First-principles data

* C_Ga near the interface of the Si$_3$N$_4$-capped polar faces of GaN, depth 0.5 Å in the GaN, Ga-polar (0001) face against Si$_3$N$_4$, interface 1: r²SCAN (remark: one site in one model; includes a wider rearrangement of the stack; the same calculation in HSE06 missed its lab check) thermodynamic charge-state transition energy (+1/-1) from the valence band top of GaN 2.33 eV
* Si on Ga's site with added H near the interface of pseudomorphic Al0.25Ga0.75N on GaN(0001), depth 3.6 Å in the GaN, Ga-polar (0001) face against Al$_{0.25}$Ga$_{0.75}$N, interface 1: TASK (remark: one site in one model; one charge is only metastable; the passivant doesn't stay bonded at the defect; the same calculation in HSE06 missed its lab check) thermodynamic charge-state transition energy (+2/+1) from the valence band top of GaN 3.14 eV
* N vacancy near the SiO$_2$/GaN interface, polar faces of GaN, depth 3.9 Å in the GaN, Ga-polar (0001) face against SiO$_2$, interface 1: HSE (remark: one site in one model; a metastable level; this method missed its lab check) thermodynamic charge-state transition energy (+3/+2) from the valence band top of GaN 0.57 eV, thermodynamic charge-state transition energy (+2/+1) from the valence band top of GaN 0.47 eV
* V_O–N complex near the Al$_2$SiO$_5$/GaN(0001) interface, interface 1 between GaN (Ga face, (0001)) and amorphous Al$_2$SiO$_5$, 0.8 Å into the Al$_2$SiO$_5$: HSE (remark: one site in one model; a metastable level; this method missed its lab check) thermodynamic charge-state transition energy (+2/+1) from the valence band top of GaN 1.73 eV, thermodynamic charge-state transition energy (+1/0) from the valence band top of GaN 0.78 eV